Calculated properties

formula & system & method & closest Hf···H contact, Hf of the molecule to H of an inhibitor [angstrom] & height of the precursor Hf atom above the topmost heavy atom of the undisturbed layer [angstrom] & Bader net charge of the adsorbate [e] \\
\hline
surface-hydroxylated ($\bar{1}$11)-oriented monoclinic HfO$_{2}$ carrying 2.3 terminally bound and 2.3 bridged OH per nm² & HfCl4 adsorbed on a full inhibitor layer of (dimethylamino)trimethylsilane (bound by SiMe3(NMe2) + H* → SiC3H9* + C2H7N; 3.1 per nm²), 1.31 nm² cell & r²SCAN+rVV10 & 3.23 & 2.9 & 0.00 \\